First-principles data

argon at the coincidence-lattice interface of copper (111) with the nitrogen-terminated (111) face of TiN, solute coverage 1 atom per 0.66 nm², 4:3 coincidence cell, 30° rotation, TiN strained -2.4% and -2.4%; GGA-PBEsol (remark: the same calculation in r2SCAN missed its lab check; an idealized interface, with no sites tried inside the TiN); Rice-Wang change in the work of separation per solute atom (negative if embrittling) (solute on the Cu fracture surface): -5.22 eV
reaction Ti(N(CH3)2)2(NH3)(Cp)* → Ti(N(CH3)2)(NH3)(Cp)* + N(CH3)2* on N/Ti-terminated TiN(100); RPBE//rev-vdW-DF2 (remark: the barrier may be too low, as DFT didn't follow the whole path); activation barrier from the adsorbed reactant: 0.76 eV